Simulation summary

[PET-MAD-S 1.6 (machine-learned potential)] intermetallic NbPd7 (I4/mmm, tetragonal): formation energy = -0.31 eV atom⁻¹
[SevenNet-l3i5 (machine-learned potential)] strontium silver fluoride (SrAgF4) (I4/mcm, tetragonal): c44 = 21.62 GPa, largest normal-mode wavenumber at the simulation cell's Brillouin-zone center = 391.1 cm-1, Poisson's ratio (Voigt–Reuss–Hill average) = 0.327, longitudinal sound velocity vl (polycrystalline) = 4.230 km/s, aggregate shear-wave velocity VS = 2.147 km/s, elastic Debye temperature θD = 283.8 K
[r2SCAN meta-GGA] Sn2Si7C(11-20) slab (R3m, rhombohedral), d_slab = 3.8 Å: E_vac − E_VBM = 4.85 eV
[r2SCAN meta-GGA] hafnium tantalum titanium selenide (HfTa2TiSe8), nanosheet: unit-cell edge length a = 3.582 angstrom, unit cell dimension b = 12.45 angstrom, distance between the outermost atomic planes = 3.239 angstrom
[HSE06 hybrid DFT] intermetallic ZrTa5Mo6(001) slab (Immm, orthorhombic), d_slab = 20.4 Å: DOS within ~0.2 eV of EF = 0.705 states/eV per atom
[HISS] lithium vanadium fluoride (LiVF6) (C2/m, monoclinic), (100) facet, d_slab = 11.3 Å: E_vac − E_VBM = 12.32 eV
[PET-OMat-S (machine-learned potential)] intermetallic Mg5Au3(100) slab (I4/mcm, tetragonal), d_slab = 10.6 Å: specific surface energy = 0.95 J/m^2
[HSE12] LuBiO4 (C2/c), N substituting for O (3-fold site), 1 in 16: calculated gap between the highest occupied and lowest unoccupied levels = 2.276 eV, net magnetic moment of the simulation cell (spin only) = 1 μ_B, maximum spin magnetic moment on a single atom = 0.771 μ_B
[SevenNet-0 (machine-learned potential)] intermetallic MgFe4Sn6(100) slab (I-42m, tetragonal), d_slab = 9.8 Å: specific surface energy = 1.08 J/m^2
[HSE06+D3(BJ)] Li3HTeO4 (P21/m), neutral O vacancy (next to 1 H), 36-atom cell: calculated largest energy gap near the Fermi level = 4.700 eV, calculated gap between the highest occupied and lowest unoccupied levels = 4.700 eV
[HSE06 hybrid DFT] Ag3SbTe4 (C2/m, monoclinic), V_Te^× (next to 5 Ag and 1 Sb), vs. pure elements, 24 atoms/cell (remark: doubtful: it includes the strain energy of another functional's geometry): formation enthalpy = 0.46 eV
[DFT (PBEsol)] Sn4AsTe2S (P2/m), neutral Sn interstitial, 32-atom cell: DOS within ~0.4 eV of EF = 0.281 states/eV per atom
[PET-OMat-S (machine-learned potential)] Mg4TeSeS10 (P-1, triclinic) (remark: doubtful: the cell and its end members may not have kept one structure): ΔE_mix vs. C2/c Mg2TeS5 and C2/c Mg2SeS5 = 0.253 meV/atom
[HISS] tin nickel fluoride (Sn2NiF6) (P-3, trigonal), nanosheet, 2 layers thick: calculated E_gap = 5.53 eV
[DFT (PBEsol)] Co2GaAl (Fm-3m), (110) surface, 4.0 Å film: specific surface energy = 2.20 J/m^2
[r²SCAN+D4] Cd2Hg2SeTe3 (Pmm2), Cu substituting for Hg, 1 in 8: calculated largest energy gap near the Fermi level = 0.222 eV, calculated gap between the highest occupied and lowest unoccupied levels = 0.000 eV